Simulation summary

* the gas-phase dissociative ionization e⁻ + Pt(CO)2(CNMe) → Pt(CO)(CNMe)⁺ + CO + 2 e⁻, CNMe: methyl isocyanide: CCSD(T)//ωB97X-D3(BJ) (remark: not checked against measurements) thermochemical threshold energy at 0 K 8.71 eV
* the gas-phase dissociative ionization e⁻ + SbH2(OtBu) → SbH(OtBu)⁺ + H + 2 e⁻: PBE0-D3(BJ)//ωB97X-D3(BJ) (remark: not checked against measurements) thermochemical threshold energy at 0 K 10.04 eV
* gas-phase dissociative electron attachment e⁻ + CoCp(NCMe) → Co(NCMe)⁻ (as loosely held pieces) + Cp, NCMe: acetonitrile: PBE0-D3(BJ)//ωB97X-D3(BJ) (remark: not checked against measurements; a ground state's spin is unsure) thermochemical threshold energy at 0 K 3.06 eV
* gas-phase ion-pair formation e⁻ + MgCp(SiMe3) → MgCp⁻ + SiMe3⁺ + e⁻: r²SCAN-D4//ωB97X-D3(BJ) (remark: not checked against measurements) thermochemical threshold energy at 0 K 7.78 eV
* the gas-phase ion-pair formation e⁻ + MoOCl(NMe2) → MoOCl⁻ + NMe2⁺ (rearranged) + e⁻: PBE0-D3(BJ)//ωB97X-D3(BJ) (remark: not checked against measurements; a ground state's spin is unsure) thermochemical threshold energy at 0 K 7.87 eV
* gas-phase ion-pair formation e⁻ + AsMe2(OiPr) → AsMe(OiPr)⁺ + CH3⁻ + e⁻: PBE0-D3(BJ)//ωB97X-D3(BJ) (remark: not checked against measurements) thermochemical threshold energy at 0 K 9.84 eV
* gas-phase dissociative electron attachment e⁻ + TeMe(NHtBu) → Te(NHtBu)⁻ + CH3: CCSD(T)//ωB97X-D3(BJ) (remark: not checked against measurements) thermochemical threshold energy at 0 K 0.51 eV
* the gas-phase dissociative electron attachment e⁻ + LaPhCl2 → LaCl2⁻ + Ph: CCSD(T)//ωB97X-D3(BJ) (remark: not checked against measurements) thermochemical threshold energy at 0 K 1.99 eV